DFT results

1. wurtzite zinc(II) oxide in P6_3mc, Ru-for-Zn substitution (Ru_Zn), charge +1, spin 5/2, about C3v symmetry, nucleus: Zn with 4 O at 1.95 to 2.02 Å, 3.29 Å from the atom with the most spin, mean of 3 alike: HSE06 hybrid DFT quadrupole coupling constant of ⁶⁷Zn 11.2 MHz, nuclear quadrupole coupling asymmetry η 0.11, spin density integrated over the atom's Voronoi cell 0.006 electrons, p-orbital spin population in the atom's PAW sphere 0.001 electrons, d-projected spin magnetization within the atom's PAW sphere 0.004 electrons
2. monoclinic IGZO in P2/m, O-Al pair (O_i–Al_Zn), Ga and Zn ordered in rows, charge 0, spin 1/2, about C1 symmetry, nucleus: Zn with 5 O at 2.00 to 2.22 Å, 2.38 Å from the atom with the most spin: PBEsol on HSE06 geometries (remark: this charge is never the stable one) quadrupole coupling constant of ⁶⁷Zn -11.0 MHz, spin density integrated over the atom's Voronoi cell 0.020 electrons